Calculated properties

According to DFT-LDA, a neutral N interstitial in rhodium copper germanide Rh₂CuGe (space group Fm3̄m) (32-atom cell, from the pure elements) (remark: doubtful: it includes the strain energy of another functional's geometry) has a formation energy E_f of 1.87 eV.

At the HSEsol level, TiAgZnIn (space group P4mm) shows a calculated electronic band gap of 0.00 eV.

At the HSE06 hybrid DFT level, the (110) intermetallic TiV₃ surface (space group Cmcm) (9.9 Å film) (remark: doubtful: it includes the strain energy of another functional's geometry) shows a surface energy γ of 2.30 J m-2.

At the HSE06 hybrid DFT level, the francium gallium sulfide FrGaS₂ (space group C2/c) shows a min. internuclear distance of 2.286 Å.